{"compound": "amorphous-phase InGaZnO₄", "system": "O atom (of a hydroxyl; neighbours Zn at 1.93 Å (which has 4 O), In at 2.08 Å (6 O); H at 0.986 Å; 0.99 Å from the defect) at interstitial H (charge +1; as a hydroxyl; nearest metals Zn at 2.5 Å, In at 2.6 Å, Ga at 3.0 Å, In at 3.0 Å and In at 3.2 Å)", "method": "r2SCAN with half a core hole", "remark": "such values missed their lab check; a learned potential made the glass; includes a lasting rearrangement of the glass", "O K-edge absorption onset shift relative to the same atom without the defect [eV]": 1.61, "O K-edge XAS centroid shift vs. the same atom in the defect-free structure [eV]": 1.51}
{"compound": "amorphous In-Ga oxide (In:Ga = 3:1)", "system": "O atom (neighbours Ga at 1.86 Å (which has 4 O), In at 2.09 Å (6 O), In at 2.15 Å (6 O); 3.41 Å from the defect) at an O vacancy (charge +2; the missing O was bonded to 3 In and 1 Ga; nearest metals In at 2.4 Å, In at 2.4 Å, In at 2.7 Å, Ga at 3.0 Å and Ga at 3.5 Å)", "method": "LAK with a full core hole on r2SCAN geometries", "remark": "such values missed their lab check; a learned potential made the glass; includes a lasting rearrangement of the glass", "O K-edge absorption onset shift relative to the same atom without the defect [eV]": -0.37, "O K-edge XAS centroid shift vs. the same atom in the defect-free structure [eV]": 0.23}
{"compound": "amorphous oxide with a metal composition of In:Ga:Zn = 1:3:6", "system": "O atom (of a hydroxyl; neighbours Ga at 1.99 Å (which has 4 O), Zn at 2.03 Å (4 O), Zn at 2.15 Å (4 O); H at 0.969 Å; 0.97 Å from the defect) at interstitial H (charge +1; as a hydroxyl; nearest metals Ga at 2.4 Å, Zn at 2.4 Å, Zn at 2.6 Å, Ga at 3.2 Å and Zn at 3.4 Å)", "method": "r2SCAN with half a core hole", "remark": "such values missed their lab check; a learned potential made the glass", "O K-edge absorption onset shift relative to the same atom without the defect [eV]": 2.17, "O K-edge XAS centroid shift vs. the same atom in the defect-free structure [eV]": 1.20}
{"compound": "amorphous oxide with a metal composition of In:Ga:Zn = 2:1:1", "system": "O atom (neighbours Zn at 1.93 Å (which has 4 O), Zn at 1.95 Å (4 O), In at 2.14 Å (6 O), Ga at 2.16 Å (5 O); 3.12 Å from the defect) at an O vacancy (charge 0; the missing O was bonded to 1 Ga and 2 Zn; nearest metals Ga at 1.6 Å, Zn at 1.6 Å, Zn at 2.8 Å, Zn at 3.0 Å and Zn at 3.3 Å)", "method": "r2SCAN with half a core hole", "remark": "such values missed their lab check; a learned potential made the glass", "O K-edge absorption onset shift relative to the same atom without the defect [eV]": 0.21, "O K-edge XAS centroid shift vs. the same atom in the defect-free structure [eV]": 0.22}
{"compound": "amorphous oxide with a metal composition of In:Ga:Zn = 5:1:6", "system": "O atom (neighbours Ga at 1.85 Å (which has 4 O), Zn at 2.03 Å (4 O), In at 2.12 Å (5 O); 3.22 Å from the defect) at an O vacancy (charge 0; the missing O was bonded to 3 In; nearest metals In at 1.3 Å, In at 2.2 Å, In at 3.0 Å, Zn at 3.3 Å and In at 3.3 Å)", "method": "r2SCAN with a full core hole", "remark": "such values missed their lab check; a learned potential made the glass; includes a lasting rearrangement of the glass", "O K-edge absorption onset shift relative to the same atom without the defect [eV]": -0.46, "O K-edge XAS centroid shift vs. the same atom in the defect-free structure [eV]": 0.23}
{"compound": "amorphous oxide with a metal composition of In:Ga:Zn = 1:2:1", "system": "O atom (neighbours Ga at 1.82 Å (which has 4 O), In at 2.06 Å (4 O), In at 2.24 Å (5 O); 3.21 Å from the defect) at an O vacancy (charge +2; the missing O was bonded to 2 Ga and 1 Zn; nearest metals Zn at 2.1 Å, Ga at 2.7 Å, Ga at 2.9 Å, Ga at 3.3 Å and Ga at 3.3 Å)", "method": "LAK with a full core hole on r2SCAN geometries", "remark": "such values missed their lab check; a learned potential made the glass; includes a lasting rearrangement of the glass", "O K-edge absorption onset shift relative to the same atom without the defect [eV]": -0.58, "O K-edge XAS centroid shift vs. the same atom in the defect-free structure [eV]": 0.41}
{"compound": "amorphous In-Ga-Zn oxide (In:Ga:Zn = 4:1:1)", "system": "O atom (of a hydroxyl; neighbours In at 2.11 Å (which has 5 O), In at 2.15 Å (5 O); H at 0.990 Å; 0.99 Å from the defect) at interstitial H (charge +1; as a hydroxyl; nearest metals In at 2.6 Å, In at 2.6 Å, In at 2.7 Å, In at 3.2 Å and In at 3.5 Å)", "method": "LAK with a full core hole on r2SCAN geometries", "remark": "such values missed their lab check; a learned potential made the glass; the structure isn't a minimum in HSE06", "O K-edge absorption onset shift relative to the same atom without the defect [eV]": 1.80, "O K-edge XAS centroid shift vs. the same atom in the defect-free structure [eV]": 1.17}
{"compound": "amorphous In-Zn-O with In:Zn = 1:3", "system": "O atom (neighbours Zn at 1.95 Å (which has 4 O), Zn at 2.01 Å (4 O), Zn at 2.01 Å (3 O), In at 2.08 Å (5 O); 2.77 Å from the defect) at an O vacancy (charge 0; the missing O was bonded to 1 In and 3 Zn; nearest metals Zn at 1.6 Å, Zn at 1.8 Å, In at 1.9 Å, Zn at 3.1 Å and Zn at 3.2 Å)", "method": "r2SCAN with half a core hole", "remark": "such values missed their lab check; a learned potential made the glass; it may ionize in a larger cell", "O K-edge absorption onset shift relative to the same atom without the defect [eV]": -0.16, "O K-edge XAS centroid shift vs. the same atom in the defect-free structure [eV]": -0.06}
{"compound": "amorphous In2O3", "system": "O atom (neighbours In at 2.13 Å (which has 6 O), In at 2.15 Å (5 O), In at 2.18 Å (6 O), In at 2.43 Å (5 O); 3.04 Å from the defect) at an O vacancy (charge +2; the missing O was bonded to 3 In; nearest metals In at 2.1 Å, In at 2.5 Å, In at 3.3 Å, In at 3.4 Å and In at 3.5 Å)", "method": "LAK with a full core hole on r2SCAN geometries", "remark": "such values missed their lab check; a learned potential made the glass; includes a lasting rearrangement of the glass", "O K-edge absorption onset shift relative to the same atom without the defect [eV]": -0.68, "O K-edge XAS centroid shift vs. the same atom in the defect-free structure [eV]": -0.03}
{"compound": "amorphous In-Ga-Zn oxide (In:Ga:Zn = 10:1:1)", "system": "O atom (neighbours In at 2.02 Å (which has 5 O), In at 2.04 Å (5 O), In at 2.15 Å (4 O); 3.19 Å from the defect) at an O vacancy (charge 0; the missing O was bonded to 2 In and 1 Ga; nearest metals In at 1.7 Å, In at 1.8 Å, Ga at 2.2 Å, In at 3.6 Å and Zn at 3.8 Å)", "method": "r2SCAN with half a core hole", "remark": "such values missed their lab check; a learned potential made the glass; it may ionize in a larger cell", "O K-edge absorption onset shift relative to the same atom without the defect [eV]": -0.54, "O K-edge XAS centroid shift vs. the same atom in the defect-free structure [eV]": -0.03}
{"compound": "amorphous oxide with a metal composition of In:Ga:Zn = 1:1:4", "system": "O atom (of a hydroxyl; neighbours Zn at 1.99 Å (which has 4 O), Zn at 2.04 Å (5 O), Zn at 2.14 Å (5 O); H at 0.984 Å; 0.98 Å from the defect) at interstitial H (charge +1; as a hydroxyl; nearest metals Zn at 2.3 Å, Zn at 2.4 Å, Zn at 2.4 Å, Zn at 2.6 Å and Zn at 2.7 Å)", "method": "r2SCAN with a full core hole", "remark": "such values missed their lab check; a learned potential made the glass; includes a lasting rearrangement of the glass", "O K-edge absorption onset shift relative to the same atom without the defect [eV]": 1.86, "O K-edge XAS centroid shift vs. the same atom in the defect-free structure [eV]": 0.41}
{"compound": "amorphous-phase Ga₂O₃", "system": "O atom (neighbours Ga at 1.82 Å (which has 5 O), Ga at 1.84 Å (4 O), Ga at 1.89 Å (4 O); 3.07 Å from the defect) at an O vacancy (charge +2; the missing O was bonded to 3 Ga; nearest metals Ga at 2.2 Å, Ga at 2.4 Å, Ga at 2.7 Å, Ga at 3.4 Å and Ga at 3.5 Å)", "method": "r2SCAN with a full core hole", "remark": "such values missed their lab check; a learned potential made the glass", "O K-edge absorption onset shift relative to the same atom without the defect [eV]": -0.15, "O K-edge XAS centroid shift vs. the same atom in the defect-free structure [eV]": -0.03}
{"compound": "amorphous oxide with a metal composition of In:Ga:Zn = 2:1:2", "system": "O atom (neighbours Zn at 2.00 Å (which has 4 O), Zn at 2.02 Å (4 O), In at 2.18 Å (5 O), In at 2.25 Å (6 O); 2.7 Å from the defect) at an O vacancy (charge 0; the missing O was bonded to 2 Ga and 1 Zn; nearest metals Ga at 1.4 Å, Ga at 1.7 Å, Zn at 2.0 Å, Zn at 3.0 Å and In at 3.2 Å)", "method": "r2SCAN with a full core hole", "remark": "such values missed their lab check; a learned potential made the glass", "O K-edge absorption onset shift relative to the same atom without the defect [eV]": 0.04, "O K-edge XAS centroid shift vs. the same atom in the defect-free structure [eV]": -0.12}
{"compound": "amorphous In-Zn-O with In:Zn = 1:1", "system": "O atom (of a hydroxyl; neighbours In at 2.15 Å (which has 6 O), In at 2.16 Å (5 O), In at 2.64 Å (6 O); H at 0.970 Å; 0.97 Å from the defect) at interstitial H (charge +1; as a hydroxyl; nearest metals In at 2.5 Å, In at 2.6 Å, In at 2.9 Å, In at 3.2 Å and Zn at 3.2 Å)", "method": "LAK with a full core hole on r2SCAN geometries", "remark": "such values missed their lab check; a learned potential made the glass; includes a lasting rearrangement of the glass", "O K-edge absorption onset shift relative to the same atom without the defect [eV]": 2.22, "O K-edge XAS centroid shift vs. the same atom in the defect-free structure [eV]": 0.90}
{"compound": "amorphous oxide with a metal composition of In:Ga:Zn = 1:3:2", "system": "O atom (neighbours Ga at 1.85 Å (which has 4 O), Ga at 1.88 Å (4 O), In at 2.12 Å (5 O); 3.12 Å from the defect) at an O vacancy (charge +2; the missing O was bonded to 1 In and 2 Ga; nearest metals Ga at 2.2 Å, In at 2.6 Å, Ga at 3.0 Å, Zn at 3.4 Å and In at 3.5 Å)", "method": "r2SCAN with half a core hole", "remark": "such values missed their lab check; a learned potential made the glass; includes a lasting rearrangement of the glass", "O K-edge absorption onset shift relative to the same atom without the defect [eV]": 0.08, "O K-edge XAS centroid shift vs. the same atom in the defect-free structure [eV]": 0.12}
{"compound": "amorphous oxide with a metal composition of In:Ga:Zn = 3:1:1", "system": "O atom (neighbours Zn at 1.89 Å (which has 3 O), Zn at 1.97 Å (4 O), Zn at 2.04 Å (4 O), Zn at 2.12 Å (4 O); 3.14 Å from the defect) at an O vacancy (charge +2; the missing O was bonded to 1 In and 3 Zn; nearest metals Zn at 2.2 Å, Zn at 2.6 Å, In at 2.7 Å, Zn at 2.7 Å and Zn at 3.3 Å)", "method": "r2SCAN with half a core hole", "remark": "such values missed their lab check; a learned potential made the glass", "O K-edge absorption onset shift relative to the same atom without the defect [eV]": -0.44, "O K-edge XAS centroid shift vs. the same atom in the defect-free structure [eV]": 0.09}
{"compound": "amorphous In-Ga-O with In:Ga = 1:1", "system": "O atom (of a hydroxyl; neighbours Ga at 1.88 Å (which has 4 O), Ga at 2.12 Å (5 O), In at 2.39 Å (6 O); H at 0.999 Å; 1.0 Å from the defect) at interstitial H (charge +1; as a hydroxyl; nearest metals Ga at 2.3 Å, Ga at 2.3 Å, Ga at 2.5 Å, Ga at 2.9 Å and In at 3.2 Å)", "method": "r2SCAN with a full core hole", "remark": "such values missed their lab check; a learned potential made the glass", "O K-edge absorption onset shift relative to the same atom without the defect [eV]": 1.36, "O K-edge XAS centroid shift vs. the same atom in the defect-free structure [eV]": 0.89}
{"compound": "amorphous oxide with a metal composition of In:Ga:Zn = 1:1:2", "system": "O atom (neighbours Zn at 1.90 Å (which has 3 O), Zn at 1.98 Å (4 O), Zn at 2.00 Å (4 O), In at 2.24 Å (6 O); 2.55 Å from the defect) at an O vacancy (charge +2; the missing O was bonded to 2 In and 2 Zn; nearest metals Zn at 2.1 Å, In at 2.1 Å, In at 2.5 Å, Zn at 2.7 Å and Zn at 3.3 Å)", "method": "LAK with a full core hole on r2SCAN geometries", "remark": "such values missed their lab check; a learned potential made the glass", "O K-edge absorption onset shift relative to the same atom without the defect [eV]": -0.25, "O K-edge XAS centroid shift vs. the same atom in the defect-free structure [eV]": -0.07}